{"formula": "Y3C2", "sg": "P-3m1", "case": "(0001) surface", "xc": "r2SCAN+rVV10", "vacuum work function [eV]": 3.67}